Task: estimate the r2SCAN+rVV10 result for the reaction O-[C6H15Si]* + HfCl4 → O-HfCl3* + [C6H15Si]Cl at a full inhibitor layer of butyl(dimethylamino)dimethylsilane (bound by SiMe2(nBu)(NMe2) + H* → SiC6H15* + C2H7N; 2.1 per nm²), less one molecule per cell, on amorphous SiO<sub>2</sub> with 4.1 OH/nm² (1.45 nm² supercell) (remark: not checked against measurements; one patch of a glass that a learned potential made; the slab has a lower form).
Answer: ΔE<sub>TS</sub> (vs. separated reactants) 0.61 eV, activation barrier relative to the adsorbed state 1.54 eV, final-state energy with products adsorbed, relative to reactants at infinite separation -0.53 eV and reaction energy between isolated reactants and isolated products -0.08 eV